DFT results

With r2SCAN, we obtain for a (1 1 1)-oriented U4Ni2C5 surface (space group Pmmm) a surface energy per unit area of 1.42 J m⁻².
With r2SCAN, we obtain for a (0 0 1)-oriented NiCuZn2 surface (space group P4/mmm) (spin polarization neglected) a surface energy per unit area of 1.43 J m⁻².
Calculations on a (1 1 0)-oriented C6O10N10F2 surface (space group P2_1/c) with r²SCAN+rVV10 yield a surface energy per unit area of 0.16 J m⁻².
With r2SCAN, we obtain for the (100) surface of Ta2O5 (space group Pmmn) a surface energy per unit area of 0.91 J m⁻².
With r²SCAN+rVV10, we obtain for a (2 1 1)-oriented cubic lead titanium oxide surface (space group Pm-3m) a surface energy per unit area of 1.13 J m⁻².
With r2SCAN, we obtain for a (1 1 0)-oriented Ta8Ir surface (space group I4/mmm) a surface energy per unit area of 2.60 J m⁻².
With r2SCAN, we obtain for a (10-10)-oriented wurtzite magnesium selenide surface a surface energy per unit area of 0.50 J m⁻².
With r2SCAN, we obtain for a (1 1 -1)-oriented MgIrO4 surface (space group P2_1/c) a surface energy per unit area of 1.01 J m⁻².
With r²SCAN+rVV10, we obtain for a (0 0 1)-oriented YIrCu surface (space group Imma) a surface energy per unit area of 1.83 J m⁻².
Calculations on a (1 0 0)-oriented Sc3Ag4Al4 surface (space group Immm) with r2SCAN yield a surface energy per unit area of 0.99 J m⁻².
With r2SCAN, we obtain for a (1 1 0)-oriented surface of wittichenite (BiCu3S3) a surface energy per unit area of 0.35 J m⁻².
Calculations on a (2 0 1)-oriented Nd8Cr7RuO24 surface (space group P-1) with r²SCAN+U yield a surface energy per unit area of 1.57 J m⁻².